DFT results

Calculations on K2CuVS4 (#70) with r2SCAN yield a density of 2.70 g/cm³, an energy above competing phases of -12 meV/atom and a cohesive energy of 3.95 eV/atom.